## tetragonal LuSr₂VO₆ (P4/mmm)
DFT-PBE results
mean density of states in a window of roughly ±0.2 eV centred on EF: 0.177 states/eV per atom

## trigonal ZrSi₃C₂Ge₂ (P3m1)
DFT-r2SCAN results
mean density of states in a window of roughly ±0.2 eV centred on EF: 0.250 states/eV per atom